First-principles data

Formula & Space group & Case & Method & Distance from the Ni atom to its nearest neighbour, S (charge 0) [Å] & Displacement of the Ni atom from the lattice site (charge 0) [Å] & Distance from the Ni atom to its nearest neighbour, S (charge -1) [Å] & Displacement of the Ni atom from the lattice site (charge -1) [Å] & Distance from the Ni atom to its nearest neighbour, S (charge -2) [Å] & Displacement of the Ni atom from the lattice site (charge -2) [Å] \\
\hline
tungstenite (WS₂) & No. 194 & substitutional Ni on the W site & HSE06 & 2.19 & 0.56 & 2.37 & 0.04 & 2.26 & 0.44 \\